Calculated properties

Crystal	Case	Theory	Remark	Result
a-InGaZnO4 (low density, 5.24 g/cc)	10 O atoms (those within 4 Å of the defect) at an O vacancy (charge +2; the missing O was bonded to 1 In, 1 Ga and 1 Zn; nearest metals In at 1.8 Å, Zn at 2.1 Å, Ga at 2.5 Å, Zn at 2.8 Å and Zn at 3.1 Å)	DFT (r2SCAN)	not checked against measurements; a learned potential made the glass; includes a lasting rearrangement of the glass; without the cell's charged background, about 0.2 eV higher per unit of positive charge	initial-state ⟨EB(defect) − EB(no defect)⟩ for the O 1s level of the same atoms 0.38 eV
α-cristobalite SiO2(101) surface with 4.9 single silanol groups per nm²	band of the bend of OH bonded to Si (mixed with the Si-O stretch of OH bonded to Si; motion of the slab's own bonds; 4 modes per cell) at the reacting site before the step O-H* + SiMe2(NMe2)2 → O-SiMe(NMe2)2* + CH4, slab model with a cell area of 1.6 nm²	rev-vdW-DF2	not checked against measurements	IR intensity per cell from the dynamic dipole normal to the surface 88 km/mol
bare, unpassivated (-111) surface of the monoclinic polymorph of HfO2	surface Hf atom (bonded to 7 O, and to F of the adsorbate; 1.5 Å below the adsorbate-free surface's top heavy atom) beside reacted F2 (split into 2 × F (on Hf)), coverage = 0.76/nm2	HSE06 ΔSCF on r2SCAN+rVV10 geometries	its lab check passed, but had no case like this; its calibration, in a metal, may not carry over; other products may be lower; less sure for a transition metal in a compound	EB(Hf 4f7/2) (adsorbate-free surface E_vac = 0, calibrated to one experimental line) 21.16 eV